We ran r2SCAN+rVV10 on AgCuZnSiTe4 (I-4) and found that its BTE-calculated LTC along the a axis at 300 K using r2SCAN is 2.97 W m⁻¹ K⁻¹, its b-axis lattice thermal conductivity at 300 K from the Boltzmann transport equation with r2SCAN is 2.97 W m⁻¹ K⁻¹, its lattice thermal conductivity κL in the c direction at 300 K from the phonon BTE with the r2SCAN functional is 2.34 W m⁻¹ K⁻¹, its Λ at κ_cum/κL = 0.5 (r2SCAN phonon BTE, 300 K) is 69.1 nm, its directionally averaged lattice thermal conductivity κl at 300 K for a monoisotopic composition (Peierls–Boltzmann equation, r2SCAN) is 2.80 W m⁻¹ K⁻¹ and its 4ph scattering rate Γ_4ph normalised by the total rate for heat-carrying modes at 300 K (BTE with r2SCAN force constants) is 18.0 %. When the (101) surface of SnGe3 (P-4m2) is calculated with r²SCAN, the γ_surf is 0.93 J/m2.